First-principles data

[HSE] W₂Se₃Te (No. 11), two-dimensional structure, 2-layer-thick film: calculated smallest direct gap = 1.759 eV
[rVV10] BN (No. 187), two-dimensional structure, 1 monolayer: energy of cleavage = 0.42 J/m2
[GGA-PBEsol] In₃AlP₃Sb (No. 25): effective mass of electrons = 0.05 mₑ
[DFT-LDA] MgO, (110) thin film, about 14 Å thick, with nickel in place of the outermost magnesium: net spin moment = 0.22 μ_B/atom
[DFT-LDA] hcp Li (P63/mmc), neutral Li vacancy, 48-atom cell, from the pure elements (remark: doubtful: it includes the strain energy of another functional's geometry): formation enthalpy = 0.64 eV; vs expt.: Li (Im-3m): vacancy formation energy 0.48 eV (high end of differing experimental values)
[HSE06@PBE] RbO₃Cl (No. 160), Sr(Rb) defect, x_Sr = 25%: calculated largest energy gap near the Fermi level = 5.073 eV, calculated HOMO-LUMO gap = 0.581 eV, total magnetization of the cell = 1 μB, largest on-site spin moment = 0.079 μB
[PBE0@PBE] MgZn4S5 (I-4), (100) surface, 8.6 Å film: ionization energy = 7.18 eV
[rVV10] GeSb₂SeTe₃ (No. 160), two-dimensional structure, 2-layer-thick film (remark: doubtful): E_vac − E_F = 4.22 eV